h-BN [P63/mmc], Mg on B's site next to a vacancy of B; r²SCAN (remark: Mg_B–v_B(-3) may not be converged; Mg_B–v_B(-4) may not be converged; Mg_B–v_B can rearrange into a lower defect); (-3/-4) defect level above the top of the valence band 4.79 eV
tetragonal Cu4HfTe4 [#121], (0 0 1) facet, Cu-terminated, with 2 Te beneath, from the bulk band edges; r2SCAN+rVV10; ionisation energy 4.18 eV
Mn3Si [Fm-3m], (110) surface, ending in Mn3Si over Mn3Si; r²SCAN; on-site magnetic moment μ of the outermost Mn atoms 3.31 μB
cubic Dy4PdGa12 [#229], neutral Ga monovacancy, Wyckoff 12d, x = 0.25, y = 0, z = 0.5, gallium-rich growth; r²SCAN; ΔE_f 1.09 eV
PtO2 [P63mc], interstitial Cu; HSE (remark: further charges may be stable); (+1/0) defect level above the top of the valence band 2.34 eV; donor ionization energy (+1/0) 0.71 eV
orthorhombic KCN [#59], (1 0 0) facet, KCN-terminated, with KCN beneath; r²SCAN; γ_surf 0.22 J/m^2
4H-SiC, interstitial Ar, optimal growth conditions for forming the defect; r2SCAN with HSE06 band edges; charge-state +2 formation energy (E_F at the VB maximum) 11.64 eV; charge-state +1 formation energy (E_F at the VB maximum) 13.06 eV; charge-state 0 formation energy (E_F at the VB maximum) 14.95 eV
8H-ZnS, Cu at the Zn position, Wyckoff site 2b, x = 1/3, y = 2/3, z = 0.12; r2SCAN with HSE06 band edges; (+1/0) defect level above the top of the valence band 0.32 eV; donor ionization energy (+1/0) 3.06 eV; acceptor ionization energy (0/-1) 1.20 eV; (0/-1) defect level below the bottom of the conduction band 2.19 eV [experimental value: ZnS (phase not stated): defect level above the valence band 1250 meV, or 1.25 eV (for Cu, acceptor)]
tetragonal Ba2InO3F [#129], (0 0 1) facet, F-terminated, with Ba beneath, from the bulk band edges; HSE; ionisation energy 4.11 eV
monoclinic Na3DyCl6 [#14], interstitial H; HSE (remark: 4f levels left out); (+1/-1) defect level above the top of the valence band 3.87 eV; (+1/-1) defect level below the bottom of the conduction band 2.89 eV
monoclinic CaCrOTe2 [#12], (2 0 -1) facet, terminated by a half-occupied layer of Cr, with Te beneath; r²SCAN; γ_surf 0.59 J/m^2
alpha-GaN, As-vacancy pair (As_N–V_N); HSE; (+3/+1) defect level above the top of the valence band 0.46 eV; (+3/+1) defect level below the bottom of the conduction band 2.73 eV; (+1/0) defect level above the top of the valence band 2.65 eV; donor ionization energy (+1/0) 0.54 eV; acceptor ionization energy (0/-1) 2.78 eV; (0/-1) defect level below the bottom of the conduction band 0.41 eV